Q: What does r2SCAN give for P substituting for O (next to 1 Ag and 3 Ga) in Ag2InGaO4 (P-3m1) (1 in 16)?
A: The net magnetic moment of the simulation cell (spin only) is 0.999 Bohr magnetons and the largest atomic spin magnetic moment is 0.272 Bohr magnetons.

Task: estimate the HSE06 result for Ni2Se3 (R-3c) (remark: doubtful: it includes the strain energy of another functional's geometry).
Answer: E_f -0.26 eV per atom

Task: estimate the PBEsol result for the point defect v_O^× (3-fold site) in monoclinic Sr2MgPoO6 (C2/m, monoclinic) (30-atom simulation cell, with respect to the elemental phases).
Answer: defect formation enthalpy ΔHf 1.96 eV

Task: estimate the r2SCAN result for In substituting for Ga (site 3 of 4) in Ga6PSb5 (Pmm2) (1 in 24).
Answer: substitution energy E_sub 0.22 eV

Q: What does r2SCAN+rVV10 give for the point defect Ca_Ti^× (site 2 of 2) in tetragonal CaPbTi2O6 (P4mm, tetragonal) (40-site supercell) (remark: doubtful)?
A: The net magnetic moment of the simulation cell (spin only) is 0.386 Bohr magnetons and the largest atomic spin magnetic moment is 0.070 Bohr magnetons.

Q: What does r2SCAN+rVV10 give for the point defect v_Rh^× (site 5 of 5) in tetragonal CrFeRh14 (P4/mmm, tetragonal) (32-site supercell) (remark: doubtful)?
A: The electronic density of states near the Fermi level (within about 0.4 eV) is 1.191 states/eV per atom, the electron spin polarization in an energy window around EF is 7.05 %, the net magnetic moment of the simulation cell (spin only) is 8.739 Bohr magnetons and the largest atomic spin magnetic moment is 3.448 Bohr magnetons.

Task: estimate the r2SCAN result for the point defect C_i^× in cubic Nb11W5 (Pm-3m, cubic) (32-site supercell).
Answer: maximum host-atom displacement 0.347 Å

Task: estimate the HSE06 result for rhombohedral Mg2Sc2Ag3 (10-11) (R-3m, rhombohedral) (t_film = 8.1 Å).
Answer: work function Φ 3.49 eV

Task: estimate the PBEsol result for hexagonal Sr2AgPdNi8 (P-6m2, hexagonal).
Answer: electronic density of states near the Fermi level (within about 0.4 eV) 1.197 states/eV per atom, electron spin polarization in an energy window around EF -39.31 % and largest atomic spin magnetic moment 0.504 Bohr magnetons

Q: What does WC give for trigonal CsMnVCl6 (11-20) (P312, trigonal) (t_film = 12.6 Å) (remark: doubtful: it includes the strain energy of another functional's geometry)?
A: The surface energy is 0.18 J m-2.

Task: estimate the r2SCAN result for hexagonal Y3CuAl3Ge2 (10-10) (P-62m, hexagonal) (t_film = 12.0 Å).
Answer: work function Φ 3.03 eV

Q: What does PET-OMAD-S (machine-learned potential) give for LaRhGe (I41md) (remark: doubtful: it relaxed to a cell whose proportions differ from the given one's by over 8%)?
A: The E_f is -0.89 eV per atom.

Q: What does HSE06 give for rhombohedral MnHgTe2 (11-20) (R-3m, rhombohedral) (t_film = 3.8 Å) (remark: doubtful: it includes the strain energy of another functional's geometry)?
A: The surface energy is -0.17 J m-2.

Q: What does optPBE-vdW give for the point defect C_Si in Mn5Si3-type pentatitanium trisilicide (with 16.7% carbon)?
A: The electronic density of states near the Fermi level (within about 0.4 eV) is 0.747 states/eV per atom.

Task: estimate the HSE06 result for rhombohedral Eu2PI (11-20) (R-3m, rhombohedral) (t_film = 6.4 Å).
Answer: largest atomic spin magnetic moment 6.933 Bohr magnetons

Task: estimate the N12 result for the point defect Ag_Au^× (next to 4 Ag and 8 Au) in tetragonal Au2Ag (I41/amd, tetragonal) (24-site supercell) (remark: doubtful).
Answer: electronic density of states near the Fermi level (within about 0.4 eV) 0.299 states/eV per atom